MnTi2S6 in P-3m1; r2SCAN+rVV10; stiffness matrix element C11: 155 GPa; stiffness matrix element C12: 30.4 GPa; stiffness matrix element C13: 11.3 GPa; stiffness matrix element C33: 38.3 GPa; stiffness matrix element C44: 13.2 GPa; stiffness matrix element C14: -4.0 GPa
WMoTeSeS2 in P3m1; r2SCAN+rVV10; Im ε_inter at ħω = 0.5 eV: 0.01; Im ε_inter at ħω = 0.75 eV: 0.02; Im ε_inter at ħω = 1 eV: 0.37; Im ε_inter at ħω = 1.25 eV: 4.1; Im ε_inter at ħω = 1.5 eV: 4.9; Im ε_inter at ħω = 2 eV: 8.2
Sr2CaZn3Sn4 in P-4m2; DFT-r2SCAN; unscreened Drude plasma energy: 3.57 eV; lowest bare plasma energy over all polarisations: 0.78 eV; lowest plasmon energy: 11.83 eV; negative of the ratio of the real to the imaginary part of the permittivity at 633 nm: 0.01; solar energy absorption of an opaque layer: 44 %; visible light transmittance of a 10 nm film: 23 %
NaPu4Br10 in I4/m; r2SCAN+U; net magnetization: 1.53 Bohr magnetons per atom